1. Au3Nb4Os2Ta6(001) slab (space group #65): r2SCAN specific surface energy 2.65 J m-2
2. BMoRe(311) slab (space group #69): r2SCAN specific surface energy 2.90 J m-2
3. pyrochlore O7Ti2Y2(110) slab: r2SCAN specific surface energy 1.30 J m-2
4. Cu2Y(10-10) slab (space group #191): r2SCAN specific surface energy 1.39 J m-2